Calculated properties

SG4 gives Pt$_{3}$SrBa$_{3}$ (space group R$\bar{3}$, rhombohedral) a calculated band gap of 0.0 eV.
HSE06 hybrid DFT predicts that substitutional Li on the Mg site (Li$_\text{Mg}$) in In$_{3}$Hf$_{2}$Mg (space group Cmmm, orthorhombic) (1 in 6) has a substitution energy of -0.2 eV.
r2SCAN meta-GGA gives Ag$_{8}$Ca$_{3}$ (space group Im$\bar{3}$m, cubic) a lattice constant a of 9.915 Å.
r2SCAN meta-GGA predicts that a neutral Mg vacancy in MgZr2Mo (space group P4/mmm) (32-atom cell, from the pure elements) has a formation energy of 1.7 eV.
DFT (PBEsol) predicts that substitutional P on the Se site (P$_\text{Se}$) in PdCu$_{2}$GeSe$_{4}$ (space group I$\bar{4}$2m, tetragonal) (1 in 16) has a substitution energy of 0.3 eV.
HSE06 hybrid DFT predicts that a (100) slab of GaPdRuZr (space group I$\bar{4}$m2, tetragonal) (8.4 Å film) has a calculated band gap of 0.0 eV.
HSE06 hybrid DFT gives a (11$\bar{2}$0) slab of Tl$_{2}$GeF$_{6}$ (space group P$\bar{3}$m1, trigonal) (5.8 Å film) a calculated band gap of 5.9 eV.
r2SCAN meta-GGA predicts that a (010) slab of PtLa$_{6}$Se$_{5}$ (space group C2/m, monoclinic) (19.1 Å film) has a mean distance to the nearest neighbour of 2.982 Å, a distance between the film's outermost nuclei of 17.44 Å and a shortest distance between two atoms of 2.847 Å.
sX-LDA gives Ag2HgSI2 (space group Cmc21) a calculated band gap of 2.1 eV.
revTPSS gives ordered NbCoSi$_{0.75}$Ge$_{0.25}$ (space group P$\bar{4}$3m, cubic) a mean electron effective mass of 0.23 m_e.
HISS predicts that Co substituting for Ru in NbRu2Al (space group Fm-3m) (1 in 16) (remark: doubtful) has a density of states within about 0.4 eV of the Fermi level of 0.213 states/eV per atom.
r2SCAN meta-GGA predicts that substitutional Mg on the Pb site (Mg$_\text{Pb}$) in Sc$_{3}$BPb (space group R$\bar{3}$m, rhombohedral) (1 in 7) has a net spin moment of the cell of 0.067 μB and a largest spin moment on one atom of 0.002 μB.
r2SCAN meta-GGA predicts that a (001) slab of CoRb$_{2}$F$_{4}$ (space group I4/mmm, tetragonal) (20.5 Å film) has a density of states within about 0.2 eV of the Fermi level of 0.616 states/eV per atom, a spin polarisation near the Fermi level of -100 % and a largest spin moment on one atom of 2.749 μB.
AM05 gives tetragonal Cr$_{2}$B a density of states within about 0.4 eV of the Fermi level of 0.842 states/eV per atom.
r2SCAN meta-GGA predicts that Pt$_{4}$Ca$_{3}$Si$_{2}$ (space group C2/m, monoclinic) has a volume of 20 Å³/atom.
DD-r2SCANH predicts that substitutional N on the O site (N$_\text{O}$) (site 3 of 4) in Zn$_{4}$Mg$_{3}$O$_{7}$ (space group C2, monoclinic) (1 in 14) has a calculated gap between filled and empty levels of 3.604 eV, a net spin moment of the cell of 1 μB and a largest spin moment on one atom of 0.696 μB.